First-principles data

- Ba3 Mg1 O9 Pa2 [P-3m1, no. 164]: HSE06 hybrid DFT theoretical direct band gap 5.19 eV, theoretical E_gap with SO coupling 4.72 eV, theoretical direct band gap with SOC 4.72 eV
- Cu1 Sc1 Se4 Zr1 [Imma, no. 74]: HSE06 hybrid DFT theoretical direct band gap 0.42 eV, theoretical E_gap with SO coupling 0.31 eV, theoretical direct band gap with SOC 0.31 eV
- Cr2 La2 O7 Sr1 [I4/mmm, no. 139]: r²SCAN+U theoretical direct band gap 2.19 eV
- Cl3 I1 K4 [Cmmm, no. 65]: HSE06 hybrid DFT theoretical direct band gap 5.23 eV, theoretical E_gap with SO coupling 5.03 eV, theoretical direct band gap with SOC 5.03 eV
- C6H13N3O9S2 [P-1, no. 2]: HSE06 hybrid DFT theoretical direct band gap 4.51 eV, theoretical E_gap with SO coupling 4.51 eV
- Rb2Cd2Be3F12 [P213]: HSE06 hybrid DFT theoretical direct band gap 7.59 eV, theoretical E_gap with SO coupling 7.56 eV
- La2 Na1 Se6 U1 [R3, no. 146]: HSE06 hybrid DFT theoretical direct band gap 2.34 eV
- Cs3H2Br [P-3m1]: HSE06 hybrid DFT theoretical direct band gap 3.75 eV, theoretical E_gap with SO coupling 3.70 eV
- Cs1 In5 S8 [C2/m, no. 12]: GW (G0W0 from r²SCAN) theoretical direct band gap 2.57 eV, quasiparticle residue at the top of the valence band 0.76, quasiparticle renormalization factor Z at the CBM 0.80, theoretical E_gap with SO coupling 2.51 eV, theoretical direct band gap with SOC 2.57 eV
- CsK2InO3 [C2/m]: HSE06 hybrid DFT theoretical direct band gap 3.61 eV, theoretical E_gap with SO coupling 3.54 eV
- F7 K2 Mg2 Rb1 [I4/mmm, no. 139]: HSE06 hybrid DFT theoretical direct band gap 9.14 eV, theoretical E_gap with SO coupling 8.99 eV
- Ra2CmRuO6 [Fm-3m]: r2SCAN meta-GGA theoretical direct band gap 0.65 eV
- KOH·H2O [P2_1/c, no. 14]: GW (G0W0 from r²SCAN) theoretical direct band gap 8.13 eV, quasiparticle residue at the top of the valence band 0.80, quasiparticle renormalization factor Z at the CBM 0.88
- Ba2 O5 S1 [C2/m, no. 12]: GW (G0W0 from r²SCAN) theoretical direct band gap 5.76 eV, quasiparticle residue at the top of the valence band 0.77, quasiparticle renormalization factor Z at the CBM 0.87, theoretical E_gap with SO coupling 5.73 eV, theoretical direct band gap with SOC 5.76 eV
- Mo1 O8 Sc2 Zr1 [Cmmm, no. 65]: HSE06 hybrid DFT theoretical direct band gap 2.96 eV, theoretical E_gap with SO coupling 2.92 eV
- Rb1 Sc1 Se4 [P4/nbm, no. 125]: HSE06 hybrid DFT theoretical direct band gap 1.60 eV, theoretical E_gap with SO coupling 0.91 eV